Computed values

When Ca3Cl8Fe [No. 21] is calculated with HSE06 hybrid DFT, the calculated band gap is 3.98 eV.

We ran r²SCAN+rVV10 on F6H4NSb [No. 15] and found that its mean Bader basin volume (N) is 13.4 Å³, its mean Bader basin volume (H) is 2.6 Å³, its mean Bader basin volume (Sb) is 8.1 Å³ and its mean Bader basin volume (F) is 15.0 Å³.